First-principles data

formula & space group & functional & excess enthalpy over a mechanical mixture of I-42m BeCu2GeS4 and I-42m BeCu2GeSe4 [meV/atom] \\
\hline
BeCu2GeS2Se2 & #5 & HSE06 & 4.285 \\